Simulation summary

r²SCAN gives Co4Pd3Ni3 [P3m1] a density of electronic states g(E) within roughly 0.4 eV on either side of the Fermi level of 0.989 states/eV per atom, a spin polarisation near the Fermi level of -70.08 %, a Hill shear modulus of 77.68 GPa, a VRH-averaged elastic modulus E of 206.1 GPa, a c11 of 334.1 GPa and a c12 of 156.6 GPa.

r2SCAN+SOC gives Mn substituting for Cu (Mn_Cu) (site 2 of 2) in hexagonal Y2Cu2Te [P-6m2] (Mn doping level: 25%) a density of electronic states g(E) within roughly 0.4 eV on either side of the Fermi level of 0.564 states/eV per atom, a largest local magnetic moment (spin contribution) of 3.723 μ_B and a largest single-atom μ_orb (magnitude) of 0.011 μ_B.

vdW-DF3-opt1 gives Li substituting for Ag (Li_Ag) in tetragonal Mg2Sc3Ag [P4/mmm] (Li doping level: 11.1%) a density of electronic states g(E) within roughly 0.4 eV on either side of the Fermi level of 1.122 states/eV per atom.

BLYP gives a neutral missing La atom (V_La) in tetragonal LaRuCoB2 [I-4m2] (25-site supercell) a density of electronic states g(E) within roughly 0.4 eV on either side of the Fermi level of 0.505 states/eV per atom.

PBEsol gives orthorhombic Mg3Y2LuIr2Au [Amm2] a density of electronic states g(E) within roughly 0.4 eV on either side of the Fermi level of 0.599 states/eV per atom and an enthalpy of mixing ΔH_mix from the P-62m end members Mg3Y3Ir2Au and Mg3Lu3Ir2Au of 0.513 meV atom⁻¹.

PBEsol predicts that tetragonal Pd2AuAl [P4/mmm] has a density of electronic states g(E) within roughly 0.4 eV on either side of the Fermi level of 0.318 states/eV per atom.

HSE06 predicts that Nb substituting for Al (Nb_Al) in tau-MnAl [P4/mmm] (Nb doping level: 12.5%) has a density of electronic states g(E) within roughly 0.4 eV on either side of the Fermi level of 0.292 states/eV per atom, a spin polarisation near the Fermi level of -25.56 %, a total magnetization of the cell of 28.29 μ_B and a largest local magnetic moment (spin contribution) of 3.965 μ_B.

r2SCAN+SOC predicts that a neutral missing In atom (V_In) in trigonal Y3Cu2In3 [P31m] (24-site supercell) has a density of electronic states g(E) within roughly 0.4 eV on either side of the Fermi level of 0.626 states/eV per atom.